Simulation summary

formula & space group & system & measured & theory & remark & result \\
\hline
CdCl$_{2}$ & R$\bar{3}$m, rhombohedral & - & formation enthalpy -93 kcal/mol (291 K) & PBE+D3(BJ) & - & ΔH$_{f}$ -1.20 eV per atom \\
rock-salt ZrN & Fm-3m & (110) surface, 8.1 Å film & - & GGA-PBEsol & - & avg. NN distance r$_{NN}$ 2.170 Å; vertical distance between the film's topmost and bottommost nuclei 6.243 Å; shortest interatomic distance 2.137 Å \\
Mg6AgIn & P4/mmm & - & - & GGA-PBE & doubtful: the k-mesh, or the interpolation on it, may be too coarse & cell length a 4.475 Å; c-axis length 8.641 Å \\
LaCu$_{2}$Ge$_{2}$ (100) surface & I4/mmm, tetragonal & thickness t = 4.2 Å & - & PET-MAD-S 1.6 (machine-learned potential) & - & surface energy γ 1.35 J m-2 \\